DFT results

r2SCAN-L predicts that cubic Mn₄ZrTa in F4̄3m (same cell size and shape as HfZrMn₄) has a density of states N(E) averaged over approximately EF ± 0.2 eV of 0.995 states/eV per atom, a spin polarisation of the electronic states near the Fermi level of 49.42 % and a largest on-site spin moment of 1.609 μB.

r2SCAN predicts that rhombohedral Mo₃Zr₃N₄ in R32 has a density of states N(E) averaged over approximately EF ± 0.2 eV of 0.496 states/eV per atom.

HSE06+D3(BJ) predicts that monoclinic TiHfSe₆ in Pm (same cell size and shape as HfTiS₆) has a density of states N(E) averaged over approximately EF ± 0.2 eV of 0.111 states/eV per atom.

PBEsol+SOC predicts that CuPt-ordered Ga₂AsSb has a density of states N(E) averaged over approximately EF ± 0.2 eV of 0.026 states/eV per atom.

r2SCAN gives YPtP2 in I-4m2 a density of states N(E) averaged over approximately EF ± 0.2 eV of 0.292 states/eV per atom, a Fermi-surface average of vF of 7.010 10⁵ m/s, a Drude plasma energy ħω_p averaged over directions of 4.742 eV, an in-plane Drude plasma frequency of 4.615 eV, an unscreened plasma frequency along c of 4.988 eV and a direction-averaged resistivity scaling figure of merit (ρ0λ) of 16.61 10⁻¹⁶ Ω m².

SOGGA gives Sc4RuCo in I422 a density of states N(E) averaged over approximately EF ± 0.2 eV of 1.017 states/eV per atom.

r2SCAN gives rhombohedral Mo₄Ti₃ in R3m a density of states N(E) averaged over approximately EF ± 0.2 eV of 0.952 states/eV per atom.

WC gives Ta2W5 in R-3m a density of states N(E) averaged over approximately EF ± 0.2 eV of 0.387 states/eV per atom.